DFT results

NiPtO₂ [R3̄m], transition: Curie by PBE linear response -> Curie-Weiss temperature from linear response 305 K
CrMoO₄ [Cmmm] by HSE06 -> formation energy per atom -2.08 eV per atom